compound & system & functional & remark & enthalpy of the singlet transition state for step 2 of 2 relative to the separated reactants at 298 K [kJ mol⁻¹] \\
\hline
gas-phase silylation Rh(EtCp)(chd) + SiH4 → Rh(SiH3)(chd) + EtCpH & EtCpH: 1-ethylcyclopentadiene, chd: 1,3-cyclohexadiene & r²SCAN-D4//ωB97X-D3(BJ) & not checked against measurements; part of the path wasn't followed, so the barrier may be higher & 54.5 \\
gas-phase silylation RuCp2 + SiH4 → Ru(SiH3)Cp + CpH & - & ωB97M-V//ωB97X-D3(BJ) & not checked against measurements & 157.4 \\